Calculated properties

rhombohedral PbZn$_{5}$S$_{4}$Te$_{2}$ (R3) by DFT-r2SCAN → strong-absorption onset (α = 10 μm⁻¹) 3.015 eV, reflectance R at λ = 589 nm 23.48 %, refractive index at 589 nm 2.880, imaginary part of the refractive index at 589 nm 0.000, refractive index at 193 nm 2.035, imaginary part of the refractive index at 193 nm 2.124
tetragonal FeNi$_{2}$Ga (P4/mmm) by MS-PBEl → average DOS within approximately ±0.2 eV of the Fermi level 0.515 states/eV per atom, average band velocity magnitude at E$_{F}$ 2.771 10⁵ m/s, spin polarization near the Fermi level -41.49 %, largest atomic spin magnetic moment 2.626 μ_B
β-KrF$_{2}$ by r2SCAN+D3(BJ) → directionally averaged hole effective mass (harmonic mean) 2.253 m0
B19 TiPt (Pmma) by PBEsol+DMFT → calculated E$_{g}$ 0.0 eV
tetragonal LiAsO$_{2}$ (P4/nmm) by TPSS (remark: doubtful: it includes the strain energy of another functional's geometry) → ΔH$_{f}$ -1.3 eV per atom
orthorhombic Ir$_{3}$Rh$_{3}$Pt$_{2}$Al$_{8}$ (Fmm2), Fmm2 site ordering, fraction of unlike pairs = 71% by DFT-PBEsol → volume 14 Å³ per atom
monoclinic Ag$_{2}$BiPO$_{6}$ (C2/m) by DFT-HSE06 → calculated minimum direct energy gap 1.743 eV
cubic MgSn$_{3}$N$_{4}$ (Pm$\bar{3}$m) by PET-OMat-S (machine-learned potential) → ΔH$_{f}$ 0.2 eV per atom